First-principles data

1. Fe3Ni2 (space group P4/mmm): PBEsol mean atomic volume 10.8 Å³ per atom
2. rhombohedral SiCl$_{3}$ (space group R$\bar{3}$, rhombohedral), biaxially strained by -0.8% in the (0001) plane: rev-vdW-DF2 mean atomic volume 28.0 Å³ per atom